| crystal | case | method | remark | EA [eV] |
|---|---|---|---|---|
| AsP3 | Se_As in a sheet, 1 out of 12 | HSE06 | doubtful | 4.32 |